Simulation summary

Within r²SCAN, AlCuFe (#129) (remark: not an altermagnet) is found to have a spin polarisation of a current along its best direction of 0.00 %, a largest altermagnetic splitting of 0.00 eV and a mean altermagnetic splitting of 0.000 eV.

Within r2SCAN+U, NiO (Fm-3m) (remark: not an altermagnet) is found to have a spin polarisation of a current along its best direction of 0.00 %, a largest altermagnetic splitting of 0.00 eV and a mean altermagnetic splitting of 0.000 eV.